With PBEsol on HSE06 geometries, we obtain for a pair made of a substitutional Al impurity at the Si site and a substitutional Cl impurity at the C site in 4H-CSi (4H polytype, charge -1, spin 1/2, on the hexagonal site of C and the quasi-cubic site of Si, about C1 symmetry, nucleus: Si with 3 C at 1.83 to 1.84 Å, 1 Cl at 2.47 Å and 1 Si at 2.63 Å, with the most spin) (remark: the isotropic part lacks core polarization) an A_iso(²⁹Si) of -111 MHz and an anisotropic ²⁹Si hyperfine constant b (A∥ = a + 2b) of -38.3 MHz.
With PBEsol on HSE06 geometries, we obtain for a pair made of substitutional Au and Na at an interstitial site in Si (charge -1, spin 1/2, about C1 symmetry, nucleus: Si with 4 Si at 2.35 to 2.36 Å, 5.89 Å from the atom with the most spin) (remark: the isotropic part lacks core polarization) an A_iso(²⁹Si) of -17.1 MHz and an anisotropic ²⁹Si hyperfine constant b (A∥ = a + 2b) of -3.32 MHz.